Computed values

compound, symmetry, theory, remark, result
CaTe2, Pa-3, r2SCAN + spin-orbit coupling, -, spin-orbit-induced spin splitting in the valence band 0.00 meV; coefficient α of the SOC-induced valence-band spin splitting 0.00 eV Å; spin splitting ΔCB 0.00 meV; conduction-band spin-splitting coefficient α 0.00 eV Å
orthorhombic CoAlGe, Pnma, r2SCAN, "metallic, and in good metals electrons carry most of the heat", Pugh's ductility index (B/G) 1.77; longitudinal wave speed cL 6.21 km s⁻¹; transverse sound velocity 3.52 km s⁻¹; mean sound velocity vm 3.92 km s⁻¹; ΘD 481 K; minimum lattice contribution to the thermal conductivity 1.3 W/(m K)